Task: estimate the DD-PBE0 result for V_O in a-In-Ga-Zn-O (In:Ga:Zn = 3:2:1) (174-atom sample no. 1, Fermi level at the conduction band minimum, against ½O2) (remark: a learned potential made the glass; not checked against measurements; the highest saddle's energy is only estimated).
Answer: lowest formation energy plus long-range migration barrier (charge +2) 4.35 eV

Q: What does HSE06 hybrid DFT give for an O atom (bonded to 1 H at 0.97 Å and 2 Hf at 2.12 to 2.15 Å; bonded to the added H; 0.6 Å into the monoclinic HfO2 from the interface) at an O vacancy with added 2 H (charge +2; 0.9 Å into the monoclinic HfO2 from the interface) in a stack of interface model of monoclinic HfO2(001) on a-SiO2 (remark: one small model of the interface)?
A: The intrinsic-atomic-orbital (IAO) charge of O (ground state) is -0.75 e.

Q: What does LAK give for La2Ni3 (Cmce) (r2SCAN structure, axes a < c < b)?
A: The product ρλ of resistivity and mean free path (constant mean free path, along a) is 15.8 ×10⁻¹⁶ Ω m², the product ρλ of resistivity and mean free path (constant mean free path, along b) is 18.3 ×10⁻¹⁶ Ω m², the product ρλ of resistivity and mean free path (constant mean free path, along c) is 15.8 ×10⁻¹⁶ Ω m² and the product ρλ of resistivity and mean free path (constant mean free path, from the conductivity's mean over directions) is 16.5 ×10⁻¹⁶ Ω m².

Task: estimate the TASK result for H interstitial near the interfaces of Hf0.5Zr0.5O2 on SiO2 on Si(001) (4.8 Å into the amorphous Hf0.5Zr0.5O2 from interface 2, the first interface of SiO2 with Hf0.5Zr0.5O2, bonded to 1 O at charge +1, bonded to 1 Hf + 2 Zr at charge -1) (remark: one site in one model; shallow levels aren't counted).
Answer: stable charge across the gap of Si -1 e